Computed values

crystal & symmetry & case & functional & remark & net spin moment (charge +1) [μB] & net spin moment (charge 0) [μB] & net spin moment (charge -1) [μB] \\
\hline
diamond cubic Si & Fd-3m & Pt on Si's site next to interstitial Li & HSE06 & another spin is within 0.1 eV & 0 & 1 & 2 \\